Calculated properties

At the HSE06 (relaxed in HSE06) level, interstitial Cl in amorphous InGaZnO4 of low density (4.75 g/cm³) (mean over sites) (remark: a learned potential made the glass; not checked against measurements; a lower hop is often missed; one hop doesn't show how mobile it is) shows a lowest single-hop barrier (charge -1, Cl moves to another place) of 0.82 eV.